Simulation summary

Pb3GeSn2 [Imm2], (010) surface, 20.9 Å film by PBEsol+D3(BJ) => computed band gap Eg 0.00 eV
CuPt-ordered Ga₀.₅Al₀.₅As, (11-20) facet, 4.0 Å thick film by HSE06@PBE => computed band gap Eg 2.38 eV